Calculated properties

At the HSE06 on r2SCAN geometries level, an O atom (bonded to 3 Ga at 1.85 to 2.01 Å) (the lower in coupling of 2 such) in non-crystalline Ga2O3 (quenched sample no. 4, free of defects) (remark: such values missed their lab check; a learned potential made the glass) shows a ¹⁷O quadrupolar coupling constant C_Q of -3.03 MHz. At the LAK on r2SCAN geometries level, an O atom (bonded to 1 In, 1 Ga and 1 Zn; 3.47 Å from the defect) at an O vacancy (charge 0; the missing O was bonded to 1 In, 1 Ga and 1 Zn; nearest metals Ga at 1.5 Å, In at 1.9 Å, Zn at 2.2 Å, Ga at 3.3 Å and Ga at 3.4 Å) in amorphous InGaZnO4 of low density (4.75 g/cm³) (remark: such values missed their lab check; a learned potential made the glass) shows a ¹⁷O quadrupolar coupling constant C_Q of 3.57 MHz. According to r2SCAN with semicore states, an O atom (bonded to 2 Ga and 1 Zn at 1.86 to 1.99 Å) in amorphous GaZnO_x (Ga/Zn = 1/1) (quenched sample no. 2, free of defects) (remark: such values missed their lab check; a learned potential made the glass) has a ¹⁷O quadrupolar coupling constant C_Q of 4.89 MHz. According to r²SCAN, an O atom (bonded to 4 Zn; 3.24 Å from the defect) at interstitial H (charge -1; as a hydroxyl; nearest metals Zn at 2.5 Å, Zn at 2.5 Å, Zn at 2.6 Å, Zn at 2.6 Å and Zn at 3.1 Å) in amorphous GaZnO_x (Ga/Zn = 1/5) (remark: such values missed their lab check; a learned potential made the glass; metals trap two of the electrons, and in HSE06 such forms are almost never as stable as charge +1; includes a lasting rearrangement of the glass) has a ¹⁷O quadrupolar coupling constant C_Q of 1.66 MHz and an EFG asymmetry parameter η of 0.61. According to r2SCAN with semicore states, an O atom (bonded to 3 In at 2.14 to 2.18 Å) in amorphous InGaO_x (In/Ga = 3/1) (quenched sample no. 4, free of defects) (remark: such values missed their lab check; a learned potential made the glass) has a ¹⁷O quadrupolar coupling constant C_Q of 4.96 MHz. At the HSE06 on r2SCAN geometries level, an O atom (bonded to 1 In, 1 Ga and 1 Zn; 1.89 Å from the defect) at an O vacancy holding two H (charge +2; as one H on metal and a hydroxyl; the missing O was bonded to 3 In and 1 Ga; nearest metals Ga at 1.8 Å, In at 2.3 Å, In at 2.3 Å, In at 2.3 Å and In at 3.5 Å) in amorphous multicomponent oxide with In, Ga and Zn cations in a mole ratio of 5:1:3 (remark: such values missed their lab check; a learned potential made the glass) shows a ¹⁷O quadrupolar coupling constant C_Q of 4.95 MHz. At the r2SCAN with semicore states level, an O atom (bonded to 2 In, 1 Ga and 1 Zn at 1.93 to 2.47 Å) in amorphous multicomponent oxide with In, Ga and Zn cations in a mole ratio of 3:1:2 (quenched sample no. 4, free of defects) (remark: such values missed their lab check; a learned potential made the glass) shows a ¹⁷O quadrupolar coupling constant C_Q of 1.86 MHz. At the LAK on r2SCAN geometries level, an O atom (bonded to 4 In at 2.18 to 2.34 Å) in non-crystalline In2O3 (quenched sample no. 3, free of defects) (remark: such values missed their lab check; a learned potential made the glass) shows a ¹⁷O quadrupolar coupling constant C_Q of 1.80 MHz. According to LAK on r2SCAN geometries, an O atom (bonded to 1 In and 2 Ga; 2.85 Å from the defect) at an O vacancy holding one H (charge +1; as H on metal; the missing O was bonded to 1 In and 2 Ga; nearest metals Ga at 1.9 Å, In at 2.5 Å, Ga at 2.9 Å, Ga at 2.9 Å and Ga at 3.3 Å) in amorphous multicomponent oxide with In, Ga and Zn cations in a mole ratio of 1:4:1 (remark: such values missed their lab check; a learned potential made the glass) has a ¹⁷O quadrupolar coupling constant C_Q of 4.24 MHz. At the r²SCAN level, an O atom (neighbours Ga at 1.91 Å (which has 4 O), Zn at 1.96 Å (4 O), In at 2.24 Å (6 O), In at 2.33 Å (6 O); 2.3 Å from the defect) at an O vacancy (charge +2; the missing O was bonded to 1 In and 2 Ga; nearest metals In at 2.0 Å, Ga at 2.6 Å, Ga at 2.7 Å, Zn at 3.1 Å and Zn at 3.3 Å) in amorphous multicomponent oxide with In, Ga and Zn cations in a mole ratio of 2:1:1 (remark: such values missed their lab check; a learned potential made the glass; the sign means little, as η is near 1) shows a ¹⁷O quadrupolar coupling constant C_Q of 3.59 MHz and an EFG asymmetry parameter η of 0.95. According to r²SCAN, an O atom (neighbours Zn at 1.99 Å (which has 3 O), In at 2.08 Å (5 O), In at 2.11 Å (5 O), Zn at 2.42 Å (4 O); 2.39 Å from the defect) at an O vacancy (charge 0; the missing O was bonded to 1 In and 3 Zn; nearest metals Zn at 1.5 Å, Zn at 1.7 Å, Zn at 1.7 Å, Zn at 2.7 Å and In at 3.0 Å) in amorphous In-Zn oxide (In:Zn = 1:1) (remark: such values missed their lab check; a learned potential made the glass; it may ionize in a larger cell; includes a lasting rearrangement of the glass) has a ¹⁷O quadrupolar coupling constant C_Q of 3.33 MHz and an EFG asymmetry parameter η of 0.36. At the r²SCAN level, an O atom (bonded to 1 In and 2 Ga; 2.78 Å from the defect) at interstitial H (charge -1; as H on metal; nearest metals Zn at 1.9 Å, In at 1.9 Å, Ga at 2.6 Å, In at 2.8 Å and Zn at 2.8 Å) in amorphous multicomponent oxide with In, Ga and Zn cations in a mole ratio of 1:3:2 (remark: such values missed their lab check; a learned potential made the glass; usually not the lowest form at this charge; includes a lasting rearrangement of the glass) shows a ¹⁷O quadrupolar coupling constant C_Q of -4.06 MHz and an EFG asymmetry parameter η of 0.73. According to HSE06 on r2SCAN geometries, an O atom (bonded to 2 In and 1 Zn; 3.95 Å from the defect) at interstitial H (charge +1; as a hydroxyl; nearest metals In at 2.5 Å, In at 2.7 Å, In at 2.8 Å, Zn at 2.8 Å and In at 2.9 Å) in amorphous multicomponent oxide with In, Ga and Zn cations in a mole ratio of 2:1:2 (remark: such values missed their lab check; a learned potential made the glass; includes a lasting rearrangement of the glass; the sign means little, as η is near 1) has a ¹⁷O quadrupolar coupling constant C_Q of -5.97 MHz. According to r²SCAN, an O atom (bonded to 2 Ga and 2 Zn at 1.91 to 2.05 Å) in amorphous multicomponent oxide with In, Ga and Zn cations in a mole ratio of 1:1:4 (quenched sample no. 2, free of defects) (remark: such values missed their lab check; a learned potential made the glass; the sign means little, as η is near 1) has a ¹⁷O quadrupolar coupling constant C_Q of -2.24 MHz and an EFG asymmetry parameter η of 0.98. According to HSE06 on r2SCAN geometries, an O atom (neighbours Zn at 1.95 Å (which has 4 O), Zn at 1.96 Å (4 O), Zn at 2.00 Å (2 O), Zn at 2.24 Å (5 O); 3.77 Å from the defect) at an O vacancy holding one H (charge -1; as H on metal; the missing O was bonded to 4 Zn; nearest metals Zn at 1.8 Å, Zn at 1.9 Å, Zn at 2.2 Å, Zn at 2.8 Å and Zn at 3.4 Å) in amorphous In-Zn oxide (In:Zn = 1:5) (remark: such values missed their lab check; a learned potential made the glass; it may ionize in a larger cell; metals trap two of the electrons, and in HSE06 such forms are almost never as stable as charge +1; the sign means little, as η is near 1) has a ¹⁷O quadrupolar coupling constant C_Q of -3.49 MHz and an EFG asymmetry parameter η of 0.95. At the LAK on r2SCAN geometries level, an O atom (bonded to 3 In and 1 Ga; 3.12 Å from the defect) at interstitial H (charge -1; as a hydroxyl; nearest metals Ga at 2.5 Å, In at 2.6 Å, In at 2.7 Å, Ga at 2.8 Å and In at 3.1 Å) in amorphous multicomponent oxide with In, Ga and Zn cations in a mole ratio of 4:1:1 (remark: such values missed their lab check; a learned potential made the glass; metals trap two of the electrons, and in HSE06 such forms are almost never as stable as charge +1; includes a lasting rearrangement of the glass) shows a ¹⁷O quadrupolar coupling constant C_Q of -1.40 MHz.